Nb3Ir [Pm-3n], Sb substituting for Ir, 25% Sb
functional: PBEsol+DMFT
largest paramagnetic-state d-shell local moment at long times: 0.108 Bohr magnetons
maximum instantaneous local moment of a d shell: 1.734 Bohr magnetons

orthorhombic As4Co3La2Rh [C222, No. 21], manganese on the cobalt site (5-fold site), 1 of 9 replaced
functional: PBEsol+DMFT
largest paramagnetic-state d-shell local moment at long times: 2.002 Bohr magnetons
maximum instantaneous local moment of a d shell: 2.611 Bohr magnetons

cubic IrNiTi6 [Pm-3, No. 200]
functional: PBEsol+DMFT
largest paramagnetic-state d-shell local moment at long times: 0.211 Bohr magnetons
maximum instantaneous local moment of a d shell: 1.647 Bohr magnetons
quasiparticle mass renormalisation: 1.224

tetragonal Co2Ge2PdPt [P4mm, No. 99]
functional: PBEsol+DMFT
largest paramagnetic-state d-shell local moment at long times: 0.472 Bohr magnetons
maximum instantaneous local moment of a d shell: 1.448 Bohr magnetons

hexagonal Ga2VZr6 [P-62m, No. 189]
functional: PBEsol+DMFT
largest paramagnetic-state d-shell local moment at long times: 0.150 Bohr magnetons
maximum instantaneous local moment of a d shell: 1.898 Bohr magnetons
quasiparticle mass renormalisation: 1.028

monoclinic NiO4W [P2_1/c, No. 14], (010) face, slab thickness = 7.0 Å
functional: PBEsol+DMFT
largest paramagnetic-state d-shell local moment at long times: 1.867 Bohr magnetons
maximum instantaneous local moment of a d shell: 1.910 Bohr magnetons

alpha-AgGaO2, chromium on the gallium site, 1 of 7 replaced
functional: PBEsol+DMFT
largest paramagnetic-state d-shell local moment at long times: 2.941 Bohr magnetons
maximum instantaneous local moment of a d shell: 3.077 Bohr magnetons

Ba3YFe2O9 [P-3m1], neutral Ba vacancy (site 2 of 2), 30-atom cell
functional: PBEsol+DMFT
largest paramagnetic-state d-shell local moment at long times: 2.987 Bohr magnetons
maximum instantaneous local moment of a d shell: 3.239 Bohr magnetons

LaMn2Al2C [P4/mmm]
functional: PBEsol+DMFT
largest paramagnetic-state d-shell local moment at long times: 1.104 Bohr magnetons
maximum instantaneous local moment of a d shell: 2.202 Bohr magnetons

Ti6CrGa5 [Immm], (001) surface, 12.0 Å film
functional: PBEsol+DMFT
largest paramagnetic-state d-shell local moment at long times: 0.496 Bohr magnetons
maximum instantaneous local moment of a d shell: 2.040 Bohr magnetons
quasiparticle mass renormalisation: 1.288

rhombohedral AuNiPd2 [R-3m, No. 166], (10-10) face, slab thickness = 4.0 Å
functional: PBEsol+DMFT
largest paramagnetic-state d-shell local moment at long times: 0.954 Bohr magnetons
maximum instantaneous local moment of a d shell: 1.066 Bohr magnetons

cubic AlCo2Mo [Fm-3m, No. 225], (110) face, slab thickness = 6.2 Å
functional: PBEsol+DMFT
largest paramagnetic-state d-shell local moment at long times: 0.457 Bohr magnetons
maximum instantaneous local moment of a d shell: 1.853 Bohr magnetons
quasiparticle mass renormalisation: 1.570